DFT results

r²SCAN predicts that rhombohedral Li<sub>2</sub>SrCu<sub>2</sub>As<sub>2</sub> (R-3m) has a r2SCAN electron-phonon resistivity at 300 K in the lowest-resistivity direction of 48.37 μΩ cm, a resistivity ratio of the least conductive to the most conductive direction at the r2SCAN level of 1.73, an electrical resistivity due to phonon scattering at 77 K, calculated with Ziman's formula and the r2SCAN functional of 8.68 μΩ cm, a r2SCAN phonon-limited TCR at 300 K of 0.37 % per K, a τ<sub>Drude</sub> (300 K, r2SCAN) of 32.3 fs and a ħω_p (r²SCAN) of 1.64 eV. HSE gives rhombohedral KHS (R3m) a computed smallest valence-to-conduction band separation at the same k-point of 4.49 eV.